Simulation summary

- CH₂CHCCH₂O* + O* → CHCHCCH₂O* + OH* step on the (101̄5) surface of Ru: harmonic transition-state theory on rev-vdW-DF2 (remark: this method missed its lab check on barriers) log10 of the forward rate coefficient in s⁻¹ per surface site at 200 °C, for unit coverages of the reactants -0.7, log10 of the forward rate coefficient in s⁻¹ per surface site at 300 °C, for unit coverages of the reactants 1.7, log10 of the forward rate coefficient in s⁻¹ per surface site at 400 °C, for unit coverages of the reactants 3.4, log10 of the reverse rate constant in s⁻¹ at 300 °C, per site at unit coverages 1.4
- the reaction Mo(CH2CHCH2)Cp(CO)2* + O* → Mo(cyclo[CCHCHCHCH])(CH2CHCH2)(CO)2* + OH* on Mo(110): harmonic transition-state theory on optB88-vdW//rev-vdW-DF2 (remark: the same calculation in rev-vdW-DF2 missed its lab check on barriers) log10 of the forward rate coefficient in s⁻¹ per surface site at 200 °C, for unit coverages of the reactants -4.4, log10 of the forward rate coefficient in s⁻¹ per surface site at 300 °C, for unit coverages of the reactants -1.4, log10 of the forward rate coefficient in s⁻¹ per surface site at 400 °C, for unit coverages of the reactants 0.6, log10 of the reverse rate constant in s⁻¹ at 300 °C, per site at unit coverages 1.1